Relaxed structures from a DFT study of N on As's site at the As core of the perfect 60° dislocation in GaAs (F-43m)

They can include metastable forms and reference structures, such as a clean host or a free molecule. Learned potentials proposed many of the starting structures, and made any amorphous part.

The defect in the dipole's cell (As287Ga288N), relaxed in r2SCAN:
576
Lattice="18.9511 -19.7375 -0.8986 22.6495 19.7375 0.508 0 0 16.0337" pbc="T T T"
As 24.83 -0.44 -0.229
As 23.021 -3.722 0.012
Ga 18.344 -2.888 -0.001
Ga 25.325 -2.88 0.014
Ga 23.185 -6.188 0.141
As 16.106 -3.756 0.082
As 20.594 -16.868 0.209
Ga 22.968 -16.058 0.203
As 23.188 -13.584 0.234
As 25.604 -10.294 0.23
Ga 20.929 -9.463 0.222
As 20.876 -7.001 0.162
As 27.958 -6.939 0.207
Ga 16.271 -6.196 0.222
As 30.333 -3.446 0.189
Ga 16.111 -16.033 0.269
As 16.27 -13.578 0.327
Ga 25.562 -12.783 0.251
Ga 18.577 -12.745 0.265
As 18.622 -10.289 0.266
Ga 27.947 -9.462 0.271
Ga 30.295 -6.004 0.273
Ga 14.067 -9.467 0.389
As 14.009 -7.043 0.394
Ga 11.636 -2.979 0.41
As 11.12 -0.6 0.408
As 11.782 -10.271 0.513
Ga 32.868 -2.741 0.495
Ga 9.471 -6.339 0.619
As 7.163 -7.034 0.726
As 9.467 -3.953 0.742
As 40.398 -0.437 0.664
As 33.491 -0.318 0.741
Ga 35.9 0.449 0.695
As 36.449 2.873 0.839
Ga 5.145 -2.844 0.878
Ga 1.166 0.434 1.047
Ga 32.136 3.978 1.011
Ga 34.443 7.058 0.963
As 5.679 -0.441 1.071
Ga 8.008 0.677 1.069
N 8.101 2.588 1.108
As 29.901 3.117 1.146
As 32.132 6.367 1.062
Ga 27.568 7.085 1.242
Ga 29.818 10.296 1.165
Ga 12.014 3.686 1.314
As 11.376 6.062 1.259
Ga 13.729 6.965 1.334
As 13.678 9.465 1.278
As 27.527 9.505 1.258
Ga 25.329 13.594 1.341
Ga 25.454 3.745 1.413
As 18.427 6.154 1.411
As 25.322 6.191 1.354
Ga 20.73 6.986 1.405
As 20.678 9.447 1.378
Ga 16.023 10.283 1.351
Ga 22.981 10.285 1.352
As 23.026 12.74 1.381
As 16.066 12.766 1.355
Ga 18.425 13.562 1.398
As 25.484 16.041 1.421
As 14.479 -0.55 1.546
As 16.295 2.835 1.472
As 23.222 2.858 1.505
Ga 18.592 3.688 1.495
As 18.61 16.024 1.459
Ga 20.983 16.864 1.466
Ga 16.706 0.382 1.672
Ga 23.63 0.417 1.732
As 21.375 -0.448 1.751
As 28.277 -0.362 1.77
As 19.526 -3.723 2.025
Ga 21.803 -2.892 1.986
As 26.606 -3.669 2.063
Ga 14.939 -2.94 2.071
Ga 28.948 -2.778 2.121
Ga 30.266 0.909 2.065
Ga 19.512 -16.027 2.228
Ga 22.039 -12.751 2.232
As 22.092 -10.283 2.227
Ga 24.425 -9.475 2.225
As 17.423 -7.015 2.227
As 24.392 -6.996 2.162
Ga 19.703 -6.179 2.159
Ga 26.716 -6.152 2.186
As 17.178 -16.883 2.264
As 19.704 -13.569 2.263
Ga 15.179 -12.722 2.347
As 29.116 -10.35 2.29
Ga 17.485 -9.461 2.276
As 31.472 -6.9 2.308
As 15.197 -10.287 2.376
Ga 12.865 -6.236 2.413
As 12.739 -3.819 2.398
Ga 10.637 -9.495 2.54
Ga 33.849 -6.127 2.456
As 34.005 -3.64 2.507
As 10.608 -7.093 2.597
Ga 36.44 -2.862 2.571
As 36.952 -0.43 2.69
Ga 39.333 0.421 2.681
Ga 6.08 -6.182 2.752
As 6.165 -3.75 2.846
Ga 8.454 -2.99 2.751
Ga 32.564 0.735 2.79
Ga 7.618 3.41 2.78
Ga 35.456 3.799 2.865
As 35.536 6.222 2.945
As 9.043 -0.597 3.005
As 2.227 -0.427 3.049
As 33.167 3.091 2.984
Ga 4.595 0.417 3.059
As 5.138 2.829 3.099
As 7.775 5.972 3.088
Ga 30.999 7.129 3.09
As 30.967 9.531 3.147
Ga 28.762 3.913 3.168
As 28.722 6.32 3.229
Ga 10.118 6.85 3.252
As 24.122 9.462 3.349
Ga 12.483 10.304 3.264
Ga 26.402 10.319 3.279
As 26.432 12.755 3.327
Ga 13.181 0.2 3.43
As 12.798 2.708 3.4
As 26.603 2.913 3.424
As 14.92 6.134 3.37
As 21.896 6.162 3.415
Ga 17.242 6.979 3.405
Ga 24.173 7.013 3.363
As 17.194 9.452 3.365
Ga 19.521 10.27 3.383
As 19.571 12.733 3.4
Ga 21.899 13.566 3.396
Ga 24.412 16.883 3.442
As 19.787 2.855 3.529
Ga 15.104 3.654 3.47
Ga 22.058 3.705 3.496
As 22.08 16.021 3.462
As 17.917 -0.45 3.725
Ga 20.177 0.405 3.717
Ga 27.048 0.495 3.722
As 24.83 -0.44 3.78
As 23.022 -3.722 4.022
Ga 18.344 -2.887 4.008
Ga 25.325 -2.88 4.023
As 16.106 -3.755 4.096
As 20.622 -16.868 4.22
Ga 23.004 -16.044 4.209
As 23.189 -13.581 4.234
Ga 25.576 -12.855 4.207
As 25.617 -10.339 4.217
Ga 20.93 -9.464 4.229
As 20.877 -7.001 4.172
As 27.957 -6.942 4.213
Ga 16.27 -6.195 4.232
Ga 23.186 -6.188 4.15
As 30.333 -3.446 4.197
Ga 16.11 -16.031 4.282
As 16.271 -13.576 4.338
Ga 18.579 -12.743 4.275
As 18.623 -10.287 4.276
Ga 27.949 -9.467 4.274
Ga 30.296 -6.005 4.281
Ga 14.067 -9.466 4.394
As 14.008 -7.042 4.397
Ga 11.627 -2.959 4.418
As 11.118 -0.57 4.373
As 11.782 -10.27 4.52
Ga 32.868 -2.741 4.504
Ga 9.465 -6.308 4.617
As 7.163 -7.028 4.732
As 9.445 -3.914 4.724
As 40.404 -0.437 4.677
Ga 35.9 0.45 4.706
As 33.49 -0.317 4.75
Ga 5.167 -2.849 4.878
As 36.448 2.875 4.851
As 8.796 2.747 4.996
Ga 32.135 3.978 5.019
Ga 34.442 7.06 4.97
As 5.699 -0.438 5.063
Ga 8.136 0.333 5.052
Ga 1.174 0.437 5.061
As 32.131 6.368 5.07
As 29.901 3.116 5.154
Ga 29.819 10.301 5.173
Ga 11.315 3.448 5.273
As 11.324 5.993 5.262
Ga 13.662 6.92 5.34
Ga 27.568 7.087 5.25
As 13.662 9.439 5.287
As 27.529 9.507 5.267
Ga 25.333 13.594 5.348
Ga 25.454 3.745 5.423
As 18.426 6.154 5.424
As 25.323 6.191 5.363
Ga 20.729 6.987 5.416
As 20.678 9.447 5.387
Ga 16.007 10.271 5.36
Ga 22.982 10.286 5.361
As 23.029 12.741 5.389
As 16.061 12.758 5.365
Ga 18.422 13.558 5.407
As 25.499 16.043 5.425
As 16.303 2.834 5.51
As 23.222 2.857 5.517
Ga 18.596 3.69 5.517
As 18.61 16.022 5.469
Ga 20.984 16.864 5.478
As 14.461 -0.542 5.561
Ga 16.695 0.378 5.683
Ga 23.629 0.416 5.742
As 21.376 -0.45 5.763
As 28.277 -0.364 5.778
As 19.525 -3.723 6.035
Ga 21.803 -2.895 5.997
As 26.607 -3.671 6.071
Ga 14.933 -2.931 6.08
Ga 28.948 -2.779 6.129
Ga 30.265 0.908 6.073
Ga 19.528 -16.027 6.233
Ga 22.048 -12.748 6.243
As 22.097 -10.283 6.234
Ga 24.436 -9.496 6.218
As 17.422 -7.013 6.237
As 24.398 -7.011 6.163
Ga 19.703 -6.179 6.168
Ga 26.718 -6.155 6.193
As 17.188 -16.881 6.271
As 19.712 -13.569 6.269
As 29.12 -10.332 6.301
Ga 17.485 -9.459 6.285
As 31.474 -6.895 6.317
Ga 15.179 -12.719 6.355
As 15.196 -10.284 6.384
Ga 12.863 -6.24 6.415
As 12.736 -3.824 6.396
Ga 10.634 -9.488 6.541
Ga 33.85 -6.125 6.464
As 34.007 -3.639 6.515
As 10.602 -7.085 6.594
Ga 36.442 -2.861 6.58
As 36.955 -0.429 6.698
Ga 39.337 0.423 6.69
Ga 6.073 -6.196 6.763
Ga 8.449 -3.072 6.799
Ga 32.563 0.737 6.799
As 6.15 -3.766 6.861
Ga 35.453 3.802 6.873
As 33.165 3.093 6.992
As 35.535 6.226 6.954
As 9.038 -0.708 7.098
As 2.263 -0.418 7.052
Ga 4.648 0.427 7.072
As 5.204 2.854 7.101
Ga 7.66 3.605 7.073
Ga 30.998 7.129 7.097
Ga 28.763 3.912 7.176
As 7.766 6.092 7.156
As 28.722 6.319 7.237
Ga 10.139 6.878 7.244
As 30.965 9.531 7.154
As 12.66 2.702 7.311
Ga 12.486 10.311 7.269
Ga 26.398 10.313 7.288
As 26.426 12.747 7.337
Ga 13.142 0.234 7.434
As 26.604 2.912 7.431
Ga 14.984 3.635 7.44
As 14.885 6.12 7.368
As 21.895 6.159 7.425
Ga 17.215 6.965 7.41
Ga 24.171 7.01 7.372
As 17.183 9.442 7.372
As 24.119 9.459 7.358
Ga 19.513 10.264 7.391
As 19.571 12.73 7.408
Ga 21.901 13.566 7.403
Ga 24.429 16.889 7.446
As 19.787 2.853 7.544
Ga 22.057 3.703 7.508
As 22.091 16.023 7.468
As 17.909 -0.45 7.736
Ga 20.171 0.403 7.725
Ga 27.048 0.493 7.731
As 24.83 -0.443 7.789
As 23.025 -3.732 8.029
Ga 18.339 -2.886 8.017
Ga 25.326 -2.884 8.032
As 16.099 -3.752 8.104
As 20.645 -16.865 8.224
Ga 23.036 -16.039 8.218
As 25.613 -10.301 8.247
Ga 20.934 -9.465 8.238
As 20.879 -7.004 8.18
As 27.959 -6.936 8.224
Ga 16.266 -6.192 8.24
Ga 23.193 -6.203 8.158
As 30.333 -3.444 8.206
Ga 16.111 -16.03 8.284
As 16.274 -13.575 8.343
As 23.192 -13.572 8.25
Ga 25.557 -12.793 8.265
Ga 18.583 -12.743 8.281
As 18.626 -10.287 8.283
Ga 27.955 -9.456 8.288
Ga 30.297 -6.002 8.29
Ga 14.064 -9.464 8.402
As 14.004 -7.04 8.404
Ga 11.637 -3.007 8.433
As 11.129 -0.632 8.398
As 11.776 -10.261 8.527
Ga 32.868 -2.74 8.512
Ga 9.471 -6.35 8.639
As 7.16 -7.039 8.743
As 40.417 -0.436 8.68
Ga 35.899 0.451 8.712
As 9.461 -3.969 8.761
As 33.49 -0.317 8.758
Ga 5.164 -2.853 8.894
As 36.449 2.875 8.855
Ga 32.134 3.98 9.028
Ga 34.439 7.067 8.978
As 5.699 -0.438 9.09
Ga 8.124 0.339 9.085
Ga 1.193 0.439 9.063
As 32.13 6.369 9.079
As 8.807 2.748 9.152
As 29.9 3.117 9.163
Ga 29.816 10.293 9.182
Ga 11.343 3.433 9.284
As 11.317 5.989 9.268
Ga 13.65 6.917 9.346
Ga 27.568 7.083 9.259
As 13.659 9.438 9.294
As 27.526 9.502 9.275
Ga 25.457 3.743 9.43
As 18.413 6.15 9.427
As 25.323 6.188 9.371
Ga 20.72 6.982 9.422
As 20.673 9.443 9.395
Ga 16.003 10.268 9.367
Ga 22.978 10.283 9.369
As 23.027 12.739 9.398
As 16.062 12.757 9.372
Ga 18.422 13.557 9.415
Ga 25.331 13.592 9.358
As 25.497 16.042 9.437
As 16.252 2.832 9.486
As 23.226 2.854 9.523
Ga 18.558 3.684 9.512
As 18.614 16.022 9.475
Ga 20.99 16.865 9.483
As 14.443 -0.54 9.563
Ga 16.675 0.382 9.688
Ga 23.629 0.413 9.75
As 21.375 -0.452 9.768
As 28.277 -0.364 9.787
As 19.525 -3.725 10.041
Ga 21.803 -2.897 10.001
As 26.607 -3.672 10.081
Ga 14.927 -2.926 10.09
Ga 28.948 -2.78 10.138
Ga 30.265 0.909 10.081
Ga 19.525 -16.027 10.231
As 22.097 -10.283 10.247
As 17.421 -7.014 10.243
As 24.397 -7.011 10.184
Ga 19.702 -6.18 10.175
Ga 26.718 -6.156 10.206
As 17.186 -16.881 10.271
As 19.711 -13.569 10.278
Ga 22.047 -12.748 10.26
As 29.12 -10.332 10.314
Ga 17.484 -9.46 10.291
Ga 24.436 -9.496 10.255
As 31.474 -6.896 10.325
Ga 15.179 -12.719 10.361
As 15.195 -10.284 10.39
Ga 12.865 -6.25 10.431
As 12.74 -3.838 10.42
Ga 33.85 -6.125 10.471
As 34.007 -3.639 10.522
Ga 10.635 -9.494 10.562
As 10.603 -7.093 10.626
Ga 36.442 -2.861 10.585
As 36.955 -0.429 10.702
Ga 39.337 0.423 10.69
Ga 6.072 -6.197 10.772
Ga 8.455 -3.079 10.816
Ga 32.563 0.737 10.807
As 6.153 -3.767 10.875
Ga 35.453 3.802 10.878
As 33.165 3.093 11
As 35.535 6.226 10.958
As 9.042 -0.712 11.115
As 2.26 -0.418 11.063
Ga 4.644 0.428 11.101
As 5.199 2.855 11.13
Ga 30.998 7.128 11.107
Ga 7.652 3.605 11.211
Ga 28.763 3.911 11.185
As 7.764 6.092 11.188
As 28.722 6.319 11.246
Ga 10.138 6.877 11.249
As 30.965 9.529 11.165
As 12.656 2.702 11.34
Ga 12.486 10.31 11.276
Ga 26.398 10.312 11.296
As 26.425 12.747 11.345
Ga 13.138 0.233 11.446
As 26.605 2.912 11.441
Ga 14.981 3.634 11.445
As 14.884 6.119 11.373
As 21.893 6.158 11.429
Ga 17.214 6.964 11.417
Ga 24.17 7.009 11.378
As 17.183 9.441 11.38
As 24.118 9.458 11.365
Ga 19.512 10.264 11.398
As 19.57 12.729 11.416
Ga 21.899 13.565 11.412
As 19.783 2.851 11.533
Ga 22.054 3.702 11.508
As 22.089 16.022 11.477
Ga 24.425 16.889 11.458
As 17.906 -0.451 11.737
Ga 20.168 0.402 11.73
Ga 27.049 0.494 11.739
As 24.831 -0.442 11.796
As 23.022 -3.723 12.036
Ga 18.341 -2.887 12.022
Ga 25.325 -2.881 12.04
As 16.102 -3.754 12.108
As 20.616 -16.868 12.228
Ga 22.993 -16.043 12.226
Ga 20.929 -9.464 12.248
As 20.877 -7.002 12.187
As 27.957 -6.944 12.235
Ga 16.268 -6.194 12.248
Ga 23.186 -6.189 12.165
As 30.333 -3.447 12.214
Ga 16.11 -16.031 12.289
As 23.187 -13.58 12.267
Ga 25.574 -12.855 12.325
Ga 18.578 -12.744 12.289
As 18.622 -10.288 12.29
As 25.617 -10.34 12.277
Ga 27.949 -9.469 12.303
Ga 30.295 -6.006 12.299
As 16.27 -13.576 12.35
Ga 14.068 -9.469 12.412
As 14.009 -7.046 12.417
Ga 11.633 -3.004 12.448
As 11.129 -0.629 12.421
As 11.783 -10.273 12.538
Ga 32.868 -2.741 12.519
Ga 9.464 -6.325 12.662
As 40.404 -0.438 12.685
Ga 35.9 0.451 12.718
As 7.16 -7.035 12.753
As 9.447 -3.936 12.805
As 33.49 -0.317 12.765
Ga 5.162 -2.847 12.904
As 36.448 2.875 12.861
Ga 32.136 3.978 13.037
Ga 34.443 7.057 12.987
As 5.696 -0.437 13.112
Ga 8.138 0.33 13.109
Ga 1.173 0.436 13.067
As 32.131 6.367 13.088
As 29.901 3.116 13.172
Ga 29.817 10.295 13.191
As 8.776 2.743 13.3
Ga 11.302 3.447 13.292
As 11.323 5.991 13.274
Ga 27.567 7.084 13.267
As 13.661 9.438 13.301
As 27.526 9.504 13.284
Ga 25.453 3.744 13.438
As 18.423 6.151 13.431
As 25.322 6.189 13.379
Ga 13.66 6.918 13.354
Ga 20.726 6.984 13.428
As 20.677 9.445 13.402
Ga 16.006 10.269 13.375
Ga 22.98 10.284 13.377
As 23.027 12.74 13.406
As 16.061 12.757 13.38
Ga 18.421 13.557 13.422
Ga 25.331 13.593 13.366
As 25.496 16.042 13.446
As 16.29 2.828 13.47
As 23.221 2.856 13.528
Ga 18.586 3.686 13.512
As 18.61 16.021 13.483
Ga 20.983 16.863 13.489
As 14.45 -0.541 13.571
Ga 16.685 0.375 13.697
As 21.375 -0.45 13.774
As 28.278 -0.363 13.796
Ga 23.629 0.416 13.756
As 19.525 -3.723 14.049
Ga 21.802 -2.893 14.01
As 26.606 -3.669 14.089
Ga 14.935 -2.929 14.095
Ga 28.948 -2.779 14.146
Ga 30.266 0.908 14.09
Ga 19.511 -16.027 14.241
Ga 24.425 -9.475 14.248
As 24.392 -6.996 14.185
Ga 19.702 -6.179 14.183
Ga 26.716 -6.152 14.212
As 17.177 -16.883 14.281
As 19.703 -13.569 14.286
Ga 22.039 -12.751 14.272
As 29.116 -10.354 14.327
As 22.092 -10.283 14.254
Ga 17.484 -9.462 14.301
As 17.422 -7.016 14.251
As 31.472 -6.901 14.334
Ga 15.179 -12.722 14.371
As 15.196 -10.287 14.402
Ga 12.869 -6.249 14.441
As 12.748 -3.835 14.427
Ga 33.849 -6.127 14.479
As 34.004 -3.64 14.53
Ga 10.638 -9.502 14.565
As 10.611 -7.102 14.625
Ga 36.44 -2.862 14.593
As 36.951 -0.429 14.711
Ga 39.333 0.422 14.7
Ga 6.075 -6.191 14.781
Ga 32.565 0.735 14.815
As 6.146 -3.76 14.888
Ga 8.429 -3.006 14.858
Ga 35.456 3.799 14.888
As 33.167 3.091 15.009
As 35.536 6.222 14.97
As 2.228 -0.427 15.067
Ga 4.595 0.42 15.111
As 5.124 2.833 15.125
Ga 30.998 7.127 15.115
As 8.986 -0.609 15.215
Ga 28.762 3.912 15.193
Ga 10.118 6.844 15.245
As 30.966 9.529 15.173
As 12.753 2.695 15.285
As 7.77 5.97 15.256
As 28.721 6.319 15.254
Ga 12.483 10.303 15.281
Ga 26.399 10.316 15.304
As 26.602 2.913 15.448
Ga 15.076 3.644 15.436
As 14.912 6.128 15.377
As 21.895 6.16 15.438
Ga 17.237 6.973 15.423
Ga 24.172 7.012 15.387
As 17.191 9.448 15.387
As 24.12 9.46 15.374
Ga 19.519 10.268 15.406
As 19.57 12.731 15.424
As 26.427 12.751 15.354
Ga 21.899 13.565 15.42
Ga 13.165 0.203 15.481
As 19.787 2.854 15.545
Ga 7.593 3.411 15.48
Ga 22.057 3.704 15.518
As 22.081 16.021 15.484
Ga 24.413 16.883 15.464
As 17.916 -0.451 15.745
Ga 20.176 0.405 15.737
Ga 27.048 0.495 15.747
